{"formula": "NbS2 (niobium disulphide)", "sg": "R-3m, No. 166", "xc": "rVV10", "electronic density of states near the Fermi level (within about 0.2 eV) [states/eV per atom]": 0.664, "mean magnitude of the group velocity on the Fermi surface [10⁵ m/s]": 4.011}
{"formula": "CaIn2O4", "sg": "I4/mmm", "xc": "rev-vdW-DF2", "lowest optical phonon frequency at Γ (imaginary shown as negative) [cm-1]": 64.93}
{"formula": "Cu6LuS8", "sg": "Fm-3m, No. 225", "xc": "r²SCAN", "ΔEf [eV/atom]": -0.46}
{"formula": "TiMo2Si3Ge3", "sg": "C2", "xc": "r²SCAN", "atomic volume [Å3/atom]": 14.4}
{"formula": "Al4Au3AgO8", "sg": "Imm2, No. 44", "xc": "r²SCAN", "remark": "doubtful", "mh* (harmonic average over directions) [m_0]": 0.481}
{"formula": "NbWC2", "sg": "Pmm2", "case": "+1% uniaxial strain along [100]", "xc": "r²SCAN", "a [Å]": 2.880, "cell length b [Å]": 8.963, "cell length c [Å]": 5.146, "mass per unit volume [g/cc]": 11.28, "mean NN distance [Å]": 2.221, "shortest center-to-vertex distance in the W coordination polyhedron [Å]": 2.204}
{"formula": "ZrSO", "sg": "Pnma, No. 62", "xc": "r²SCAN+D3(BJ)", "remark": "doubtful", "electron effective mass m* [m_0]": 2.91}
{"formula": "Pd2Co", "sg": "C2/m, No. 12", "case": "alternating spin-up and spin-down (010) planes", "xc": "HSE06", "calculated energy band gap [eV]": 0.00}